| Compound | Space group | System | Method | Remark | Result |
|---|---|---|---|---|---|
| RhIrLaAs2 | Cmme | - | HSE06 | - | mean density of states in a window of roughly ±0.4 eV centred on EF 0.437 states/eV per atom |
| Bi3Te4 | R-3m | sheet, 2L | LDA | doubtful | mean density of states in a window of roughly ±0.2 eV centred on EF 0.407 states/eV per atom |
| gamma-nickel orthosilicate | - | Ag-on-Ni substitution (AgNi), substitution level 1/8 | HISS | - | calculated gap between the highest occupied and lowest unoccupied levels 2.350 eV; net spin magnetic moment per cell 15 μB; maximum site-projected spin moment 1.773 μB |
| Ga6InP3As4 | Cm | Sn-on-Ga substitution (SnGa) (site 1 of 6), substitution level 1/18 | r2SCAN | - | cell length a 6.964 Å; length of lattice vector b 4.022 Å; unit-cell parameter c 22.93 Å; average distance from the impurity site to the 4 nearest atoms 2.591 Å; ΔV_atom/V_atom 1.715 % |
| Zn4Ni3 | P6_3/m | - | r2SCAN | - | mean density of states in a window of roughly ±0.4 eV centred on EF 0.545 states/eV per atom |
| IrRuCa2O6 | C2/m | - | M06-SX | doubtful | maximum site-projected spin moment 1.629 μB |
| MgCdZn2Se4 | I-42m | Br substituting for Se, 1 in 16 | HSE06 | - | calculated widest DOS gap near the Fermi level EF 2.189 eV; calculated gap between the highest occupied and lowest unoccupied levels 0.000 eV |
| Ga3In3PAs5 | Pm | - | M06-HF | - | calculated widest DOS gap near the Fermi level EF 5.350 eV; calculated gap between the highest occupied and lowest unoccupied levels 5.350 eV |
| InCdRbI4Br2 | C2 | - | LAK | doubtful: it includes the strain energy of another functional's geometry | excess enthalpy over a mechanical mixture of P312 RbCdInBr6 and P312 RbCdInI6 -1.938 meV/atom |
| SnNb14Ta | P4/mmm | neutral Nb vacancy (VNb) (site 4 of 5), periodic cell with 32 atoms | r2SCAN | - | mean outward relaxation of the nearest neighbours around the defect -0.136 Å; largest displacement magnitude among host-lattice atoms 0.168 Å |
| MoIr2Co | Ama2 | - | PBEsol+DMFT | - | largest long-lived d-shell local moment in the paramagnetic state 0.341 μB; maximum instantaneous local moment of a d shell 1.762 μB; mass enhancement m*/m 1.343 |
| MgRh2PdB | P2/m | Au substituting for Pd, 1 in 6 | r2SCAN | - | mean density of states in a window of roughly ±0.4 eV centred on EF 0.702 states/eV per atom |
| Al2CoPd6 | Fmmm | - | r2SCAN | doubtful: the run may have ended in a false, metastable or unconverged electronic or spin state | mean density of states in a window of roughly ±0.4 eV centred on EF 0.607 states/eV per atom; DOS spin polarization near EF -51.81 % |
| Ga2LaSr | P2_1/m | (010) slab, t_film = 10.8 Å | HSE12s | - | E_vac − EF 2.95 eV |
| MgAgBi | P4/nmm | - | HSE06 | - | mean density of states in a window of roughly ±0.4 eV centred on EF 0.150 states/eV per atom |
| Ta2W2MoSi10 | Fmm2 | neutral Si vacancy (next to 3 Mo, 5 Si, 1 Ta and 1 W), 45-atom cell | HSE06 | - | mean density of states in a window of roughly ±0.4 eV centred on EF 0.208 states/eV per atom |
| Nb2RhS6 | - | neutral Rh vacancy in a sheet, 45-atom cell | r²SCAN+SOC | - | E_vac − EF 6.18 eV |
| Nb5Te4 | I4/m | La-on-Nb substitution (LaNb) (12-fold site), substitution level 1/15 | PBEsol | - | substitutional energy 1.32 eV |
| Cs3FeBr5 | I4/mcm | Bi substituting for Fe, 1 in 4 | LDA | - | net spin magnetic moment per cell 13 μB; maximum site-projected spin moment 3.446 μB |
| Al2PAs | C2/m | neutral Al vacancy (next to 2 Al, 2 As and 4 P), 32-atom cell, from the pure elements | r2SCAN | doubtful | defect formation energy 1.77 eV |
| Al4InCuO8 | F-43m | neutral Cu vacancy (VCu), supercell size: 56 atoms, reference: pure elements | LDA | doubtful: it includes the strain energy of another functional's geometry | defect formation energy 0.42 eV |
| WSnS4 | Pmmn | sheet, 4 layers | vdW-DF3-opt1 | - | mean density of states in a window of roughly ±0.2 eV centred on EF 0.332 states/eV per atom |
| Ba2HgSbBi | Cmc2_1 | (100) slab, t_film = 9.8 Å | r2SCAN | - | CBM depth below vacuum 2.73 eV |
| Mg4Pt2AgPd5 | C2/m | - | MACE-MPA-0 (machine-learned potential) | - | transverse elastic wave velocity in the polycrystal 2.148 km/s; Debye temperature from elastic wave velocities 283.6 K |